Computed values

amorphous Si3N4 with 4.3 NH2 and 4.3 NH per nm², reaction [C2H3O2]* + Ru(PhEt)(Et-chd) → [C2H3O2]Ru(PhEt)* + Et-chd (Ru(PhEt)(Et-chd) = (1-ethyl-1,4-cyclohexadiene)(ethylbenzene)ruthenium) at a full inhibitor layer of acetic acid (bound by AcOH + NH2* → C2H3O2* + NH3; 4.3 per nm²), 1.16 nm² cell, gas at 10 Pa by transition-state theory on ωB97M-V//r2SCAN+rVV10 (remark: not checked against measurements; crowded by its periodic images; from a constrained structure, not a true saddle; its edge-sharing tetrahedra may be unusually reactive; one patch of a glass that a learned potential made; the products lie above the transition state; the slab has a lower form; with estimated vibrations) → log10 of the net rate per site in s⁻¹ at 150 °C, ignoring competing reactions -19.3, log10 of the net rate per site in s⁻¹ at 250 °C, ignoring competing reactions -15.4, log10 of the net rate per site in s⁻¹ at 350 °C, ignoring competing reactions -12.8
pristine Ru(0001), reaction HfCp(NMe2)3 → Hf(C5H5)(NMe2)2* + NMe2* (HfCp(NMe2)3 = (cyclopentadienyl)tris(dimethylamido)hafnium) at a full inhibitor layer of iodoethane (bound by EtI → C2H4* + I* + ½ H2; 2.5 per nm²), 1.57 nm² supercell, gas pressure 10 Pa by transition-state theory on r2SCAN+rVV10 (remark: not checked against measurements; from a constrained structure, not a true saddle; the final products' energy is unknown; the inhibitors move aside, over an unknown barrier; with estimated vibrations) → log10 of the net rate per site in s⁻¹ at 150 °C, ignoring competing reactions -26.4, log10 of the net rate per site in s⁻¹ at 250 °C, ignoring competing reactions -22.7, log10 of the net rate per site in s⁻¹ at 350 °C, ignoring competing reactions -20.2
a-HfO2 (6.7 OH/nm²), reaction O-[C3H9Si]* + MoCl5 → O-MoCl4* + [C3H9Si]Cl at a full inhibitor layer of (dimethylamino)trimethylsilane (bound by SiMe3(NMe2) + H* → SiC3H9* + C2H7N; 2.5 per nm²), less one molecule per cell,, 1.19 nm² supercell, gas pressure 10 Pa by transition-state theory on optB88-vdW//r2SCAN+rVV10 (remark: not checked against measurements; one patch of a glass that a learned potential made; other bonds change too; with estimated vibrations) → log10 of the net rate per site in s⁻¹ at 250 °C, ignoring competing reactions -8.9, log10 of the net rate per site in s⁻¹ at 400 °C, ignoring competing reactions -4.2, log10 of the net rate per site in s⁻¹ at 550 °C, ignoring competing reactions -3.4
pristine W(110), reaction HfCp2Me2 → Hf(C5H5)2Me* + Me* (HfCp2Me2 = bis(cyclopentadienyl)dimethylhafnium) at a full inhibitor layer of butylphosphonic acid (bound by BuPO3H2 → PC4H10O3* + ½ H2; 5.4 per nm²), less one molecule per cell,, 1.48 nm² supercell, gas pressure 10 Pa by transition-state theory on optB88-vdW//r2SCAN+rVV10 (remark: not checked against measurements; from a constrained structure, not a true saddle; its electronic state is in doubt; the final products' energy is unknown; the inhibitors move aside, over an unknown barrier; the reference layer relaxed to a lower form; with estimated vibrations) → log10 of the net rate per site in s⁻¹ at 150 °C, ignoring competing reactions -67.6, log10 of the net rate per site in s⁻¹ at 250 °C, ignoring competing reactions -55.4, log10 of the net rate per site in s⁻¹ at 350 °C, ignoring competing reactions -47.1
a-SiO2 (4.1 OH/nm²), reaction [CH3O3S]* + HfCl4 → Cl* + [CH3O3S]HfCl3 at a full inhibitor layer of methanesulfonic acid (bound by MeSO3H + OH* → CH3SO3* + H2O; 3.4 per nm²), 1.45 nm² supercell, gas pressure 10 Pa by transition-state theory on r2SCAN+rVV10 (remark: not checked against measurements; one patch of a glass that a learned potential made; the slab has a lower form; with estimated vibrations) → log10 of the net rate per site in s⁻¹ at 150 °C, ignoring competing reactions -3.4, log10 of the net rate per site in s⁻¹ at 250 °C, ignoring competing reactions -2.4, log10 of the net rate per site in s⁻¹ at 350 °C, ignoring competing reactions -2.3
amorphous Al2O3 with 7.2 OH per nm², reaction O-H* + GaCl3 → O-GaCl2* + HCl at a full inhibitor layer of (dimethylamino)trimethylsilane (bound by SiMe3(NMe2) + H* → SiC3H9* + C2H7N; 2.7 per nm²), less one molecule per cell,, 1.11 nm² cell, gas at 10 Pa by transition-state theory on optB88-vdW//r2SCAN+rVV10 (remark: not checked against measurements; from a constrained structure, not a true saddle; one patch of a glass that a learned potential made; the slab has a lower form; the true top may be higher; with estimated vibrations) → log10 of the net rate per site in s⁻¹ at 150 °C, ignoring competing reactions -1.8, log10 of the net rate per site in s⁻¹ at 250 °C, ignoring competing reactions 1.0, log10 of the net rate per site in s⁻¹ at 350 °C, ignoring competing reactions 2.9
bare Mo(110), reaction Mo(PhEt)2 → C16H19Mo* + H* (by C-H scission; Mo(PhEt)2 = bis(ethylbenzene)molybdenum) at a full inhibitor layer of acetic acid (bound by AcOH → C2H3O* + O* + ½ H2; 3.9 per nm²), 1.54 nm² cell, gas at 10 Pa by transition-state theory on r2SCAN+rVV10 (remark: not checked against measurements; assumes that the H is carried off; with estimated vibrations) → log10 of the net rate per site in s⁻¹ at 150 °C, ignoring competing reactions -17.4, log10 of the net rate per site in s⁻¹ at 250 °C, ignoring competing reactions -14.4, log10 of the net rate per site in s⁻¹ at 350 °C, ignoring competing reactions -12.4